[HSE06 on r2SCAN geometries] a-InGaZnO (In:Ga:Zn = 1:2:1), O atom (bonded to 1 In, 1 Ga and 1 Zn; 3.87 Å from the defect) at an O vacancy holding one H (charge -1; as H on metal; the missing O was bonded to 3 Ga; nearest metals Ga at 1.4 Å, Zn at 2.0 Å, Ga at 2.3 Å, Zn at 3.0 Å and Ga at 3.2 Å) (remark: such values missed their lab check; a learned potential made the glass; metals trap two of the electrons, and in HSE06 such forms are almost never as stable as charge +1): ¹⁷O quadrupolar coupling constant C_Q = 6.23 MHz
[r2SCAN with semicore states] a-InGaZnO (In:Ga:Zn = 1:1:2), O atom (bonded to 2 In and 1 Ga at 1.85 to 2.20 Å), defect-free quenched configuration #1 (remark: such values missed their lab check; a learned potential made the glass): ¹⁷O quadrupolar coupling constant C_Q = 4.10 MHz
[LAK on r2SCAN geometries] amorphous InGaZnO₄ (a-InGaZnO₄), O atom (bonded to 2 In, 1 Ga and 1 Zn at 1.95 to 2.27 Å), defect-free quenched configuration #6 (remark: such values missed their lab check; a learned potential made the glass): ¹⁷O quadrupolar coupling constant C_Q = 1.42 MHz
[r2SCAN meta-GGA] a-InGaZnO (In:Ga:Zn = 4:2:3), O atom (bonded to 2 In and 1 Zn; 3.45 Å from the defect) at an O vacancy holding two H (charge +2; as one H on metal and a hydroxyl; the missing O was bonded to 1 In, 1 Ga and 2 Zn; nearest metals Ga at 1.8 Å, Zn at 2.1 Å, In at 2.5 Å, Zn at 2.9 Å and Zn at 3.5 Å) (remark: such values missed their lab check; a learned potential made the glass): ¹⁷O quadrupolar coupling constant C_Q = -4.00 MHz, EFG asymmetry parameter η = 0.61
[LAK on r2SCAN geometries] amorphous In-Ga-Zn oxide (In:Ga:Zn = 3:1:1), O atom (bonded to 3 In and 1 Ga; 3.77 Å from the defect) at interstitial H (charge +1; as a hydroxyl; nearest metals Zn at 2.4 Å, In at 2.6 Å, Ga at 2.7 Å, In at 3.1 Å and In at 3.1 Å) (remark: such values missed their lab check; a learned potential made the glass): ¹⁷O quadrupolar coupling constant C_Q = 2.63 MHz
[LAK on r2SCAN geometries] amorphous In-Ga-Zn oxide (In:Ga:Zn = 2:1:1), O atom (bonded to 3 In and 1 Ga; to 2 In, 1 Ga and 1 Zn without the defect; 3.74 Å from the defect) at an O vacancy holding one H (charge -1; as H on metal; the missing O was bonded to 1 In, 1 Ga and 1 Zn; nearest metals Zn at 1.9 Å, In at 2.2 Å, Ga at 2.4 Å, Ga at 3.0 Å and Ga at 3.4 Å) (remark: such values missed their lab check; a learned potential made the glass; metals trap two of the electrons, and in HSE06 such forms are almost never as stable as charge +1; includes a lasting rearrangement of the glass): ¹⁷O quadrupolar coupling constant C_Q = 4.24 MHz
[HSE06 on r2SCAN geometries] a-InGaZnO (In:Ga:Zn = 5:1:3), O atom (bonded to 2 In, 1 Ga and 1 Zn; 3.10 Å from the defect) at an O vacancy (charge +2; the missing O was bonded to 2 In and 2 Zn; nearest metals Zn at 2.3 Å, In at 2.6 Å, Zn at 2.8 Å, In at 2.8 Å and Ga at 3.1 Å) (remark: such values missed their lab check; a learned potential made the glass; includes a lasting rearrangement of the glass): ¹⁷O quadrupolar coupling constant C_Q = -3.37 MHz